Computed values

Crystal	Symmetry	Theory	Volume [Å³ per atom]
ordered Al0.5Ga0.5N	No. 166	r2SCAN	8.8
In4AlP3As2	I-4m2	AM05	26.0
GeSi2C2	R3m	rev-vdW-DF2	13.3
Ag5FBr4	No. 139	PBEsol	22.6